First-principles data

* gaseous V(NtBu)I3, name: (tert-butylimido)triiodovanadium: PBE0-D3(BJ)//ωB97X-D3(BJ) (remark: not checked against measurements; the double hybrid and the other functionals disagree; probably a little low, as the bonds to iodine come out too short) electron affinity at the fixed neutral geometry 2.61 eV, anion vertical detachment energy 3.34 eV